Calculated properties

gaseous ZrMeF2, name: difluoro(methyl)zirconium by ωB97X-D3(BJ) → zero-point energy 1.015 eV, lowest harmonic wavenumber 65 cm-1, highest harmonic wavenumber 3128 cm-1
gaseous ZnCpCl⁻, doublet, rearranged, anion of: chloro(cyclopentadienyl)zinc by ωB97X-D3(BJ) → zero-point energy 2.257 eV
gaseous Mo(C2H4)(CO)5, name: pentacarbonyl(ethylene)molybdenum by ωB97X-D3(BJ) → zero-point energy 2.623 eV
gaseous InH2(NEtMe), name: (ethylmethylamido)dihydridoindium by ωB97X-D3(BJ) → zero-point energy 3.351 eV
gaseous InI3, name: indium triiodide by ωB97X-D3(BJ) → zero-point energy 0.052 eV
gaseous Hf(NCO)3, name: tris(isocyanato)hafnium by ωB97X-D3(BJ) → zero-point energy 1.071 eV
gaseous SnCl3(OCH2CF3), name: trichloro(2,2,2-trifluoroethoxo)tin by ωB97X-D3(BJ) → zero-point energy 1.410 eV
gaseous MoFCl2⁻, quintet, anion of: dichlorofluoromolybdenum by ωB97X-D3(BJ) → zero-point energy 0.088 eV
gaseous InH2(NiPr2)⁻, doublet, anion of: (diisopropylamido)dihydridoindium by ωB97X-D3(BJ) → zero-point energy 5.574 eV
gaseous MoHCl4⁻, triplet, anion of: tetrachlorohydridomolybdenum by ωB97X-D3(BJ) → zero-point energy 0.323 eV, lowest harmonic wavenumber 73 cm-1, highest harmonic wavenumber 2014 cm-1
gaseous ZnCl2(PH3)⁻, doublet, in loosely held pieces, anion of: dichloro(phosphine)zinc by ωB97X-D3(BJ) → zero-point energy 0.742 eV, lowest harmonic wavenumber 17 cm-1, highest harmonic wavenumber 2488 cm-1
gaseous AlMe(SiMe3), name: methyl(trimethylsilyl)aluminium by ωB97X-D3(BJ) → zero-point energy 3.997 eV
gaseous AlCl(NEt2)⁻, singlet, anion of: chloro(diethylamido)aluminium by ωB97X-D3(BJ) → zero-point energy 3.808 eV
gaseous Ru(allyl)I(CO)2⁺, doublet, cation of: (allyl)dicarbonyliodoruthenium by ωB97X-D3(BJ) → zero-point energy 2.451 eV
gaseous ZnH(SiH3), name: hydrido(silyl)zinc by ωB97X-D3(BJ) → zero-point energy 0.832 eV, lowest harmonic wavenumber 342 cm-1, highest harmonic wavenumber 2220 cm-1
gaseous Si(O)H2, name: dihydridooxosilicon by ωB97X-D3(BJ) → zero-point energy 0.510 eV
gaseous FeCpCl(CO)⁺, quartet, cation of: carbonylchloro(cyclopentadienyl)iron by ωB97X-D3(BJ) → zero-point energy 2.558 eV
gaseous Te(NH2)(NEtMe)⁺, doublet, cation of: amido(ethylmethylamido)tellurium by ωB97X-D3(BJ) (remark: the ion is at best metastable) → zero-point energy 3.727 eV
gaseous Cr(PF3)2, name: bis(trifluorophosphine)chromium by ωB97X-D3(BJ) → zero-point energy 0.550 eV
gaseous POBr, name: bromooxophosphorus by ωB97X-D3(BJ) → zero-point energy 0.126 eV
gaseous ZnEt(tBu), name: (tert-butyl)(ethyl)zinc by ωB97X-D3(BJ) → zero-point energy 5.054 eV
gaseous In(NMe3)⁺, singlet, cation of: (trimethylamine)indium by ωB97X-D3(BJ) → zero-point energy 3.340 eV
gaseous TeMe2⁻, doublet, anion of: dimethyltellurium by ωB97X-D3(BJ) (remark: the ion is at best metastable) → zero-point energy 1.874 eV
gaseous MoSF⁺, triplet, cation of: fluorosulfidomolybdenum by ωB97X-D3(BJ) → zero-point energy 0.095 eV